First-principles data

Compound & Case & Theory & Remark & Result \\
\hline
amorphous SiO2 with 4.1 × 10¹⁴ F atoms/cm² & reaction aniline → NHPh* + H* (by N-H scission, opening one of the surface's Si-O bonds), 10 Pa gas pressure, 1.45 nm² cell & transition-state theory on ωB97M-V//r2SCAN+rVV10 & r2SCAN+rVV10 missed its lab check on sticking probabilities; one patch of a glass that a learned potential made; the product can fall back, so it assumes a further step that takes 1 s; the slab has a lower form; with estimated vibrations & log10 of the net turnover frequency in s⁻¹ at 150 °C, neglecting competing reactions -10.2; log10 of the net turnover frequency in s⁻¹ at 250 °C, neglecting competing reactions -10.9; log10 of the net turnover frequency in s⁻¹ at 350 °C, neglecting competing reactions -11.5; log10 of the net turnover frequency in s⁻¹ at 450 °C, neglecting competing reactions -11.8 \\
clean ruthenium (0001) surface & reaction [C2H5O]* + Hf(NMe2)4 → NMe2* + [C2H5O]Hf(NMe2)3 (Hf(NMe2)4 = tetrakis(dimethylamido)hafnium) at a full inhibitor layer of ethanol (bound by EtOH → C2H5O* + ½ H2; 5.7 per nm²), 10 Pa gas pressure, 1.57 nm² cell & transition-state theory on optB88-vdW//r2SCAN+rVV10 & not checked against measurements; from a constrained structure, not a true saddle; the separated products may be too high; the top may be a constrained point on the way into the layer; with estimated vibrations & log10 of the net turnover frequency in s⁻¹ at 150 °C, neglecting competing reactions -17.6; log10 of the net turnover frequency in s⁻¹ at 250 °C, neglecting competing reactions -15.5; log10 of the net turnover frequency in s⁻¹ at 350 °C, neglecting competing reactions -14.0 \\
a-Si3N4 surface bearing 4.3 NH2 groups and 4.3 NH groups per nm² & reaction [C2H3O2]* + Mo(NtBu)2(NMe2)2 → NMe2* + [C2H3O2]Mo(NtBu)2(NMe2) (Mo(NtBu)2(NMe2)2 = bis(tert-butylimido)bis(dimethylamido)molybdenum) at a full inhibitor layer of acetic acid (bound by AcOH + NH2* → C2H3O2* + NH3; 4.3 per nm²), 10 Pa gas pressure, 1.16 nm² cell & transition-state theory on rev-vdW-DF2//r2SCAN+rVV10 & not checked against measurements; an unconfirmed saddle; crowded by its periodic images; its edge-sharing tetrahedra may be unusually reactive; one patch of a glass that a learned potential made; other bonds change too; the slab has a lower form; with estimated vibrations & log10 of the net turnover frequency in s⁻¹ at 150 °C, neglecting competing reactions -24.6; log10 of the net turnover frequency in s⁻¹ at 250 °C, neglecting competing reactions -20.9; log10 of the net turnover frequency in s⁻¹ at 350 °C, neglecting competing reactions -18.4 \\
amorphous Al2O3 with 7.2 OH per nm² & reaction [C4H9O3P]H* + Ru(EtCp)2 → [C4H9O3P]Ru(EtCp)* + EtCpH (Ru(EtCp)2 = bis(ethylcyclopentadienyl)ruthenium) at a full inhibitor layer of butylphosphonic acid (bound by BuPO3H2 + OH* → PC4H10O3* + H2O; 5.4 per nm²), 1.11 nm² cell, gas at 10 Pa & transition-state theory on optB88-vdW//r2SCAN+rVV10 & not checked against measurements; an unconfirmed saddle; one patch of a glass that a learned potential made; the reference layer relaxed to a lower form; the separated products may be too high; the slab has a lower form; with estimated vibrations & log10 of the net turnover frequency in s⁻¹ at 150 °C, neglecting competing reactions -31.2; log10 of the net turnover frequency in s⁻¹ at 250 °C, neglecting competing reactions -25.7; log10 of the net turnover frequency in s⁻¹ at 350 °C, neglecting competing reactions -22.0 \\
clean tungsten (110) surface & reaction Hf(OiPr)4 → Hf(OiPr)3* + OiPr* (Hf(OiPr)4 = tetraisopropoxohafnium) at a full inhibitor layer of acetylacetone (enol) (bound by Hacac → C5H7O2* + ½ H2; 2.7 per nm²), 10 Pa gas pressure, 1.48 nm² cell & transition-state theory on r2SCAN+rVV10 & not checked against measurements; an unconfirmed saddle; the product can fall back, so it assumes a further step that takes 1 s; with estimated vibrations & log10 of the net turnover frequency in s⁻¹ at 150 °C, neglecting competing reactions -31.1; log10 of the net turnover frequency in s⁻¹ at 250 °C, neglecting competing reactions -28.8; log10 of the net turnover frequency in s⁻¹ at 350 °C, neglecting competing reactions -27.2 \\